First-principles data

Compound & Case & Method & Remark & Solute segregation energy at the fracture surface, lowest-energy site of both surfaces, relative to a substitutional site in bulk Mo (negative means attraction to the surface) [eV] \\
\hline
Mo (bcc) sigma-5 (210)[001] symmetric tilt boundary containing Zn & one impurity atom per 0.89 nm² & r2SCAN & not checked against measurements & -1.86 \\